Simulation summary

UAs (Pm3̄m, #221), (110) facet, 7.3 Å film by PBEsol => density of states within about 0.2 eV of the Fermi level 2.551 states/eV per atom, spin polarisation near the Fermi level 81.75 %
Ir4Pt5 (I4/mmm) by v2-sregTM => density of states within about 0.2 eV of the Fermi level 1.580 states/eV per atom